Simulation summary

crystal	space group	method	result
monoclinic BaNb3O7N	Cm, monoclinic	r²SCAN shifted to the HSE06 gap	n(589 nm) at 37° from c 2.19; RI at 589 nm (along b) 2.27; refractive index at 589 nm in a direction 37° from the a axis 2.39
hexagonal La2In	P-6m2, hexagonal	r²SCAN	average Bader charge of La 0.89 e; average Bader charge of In -1.79 e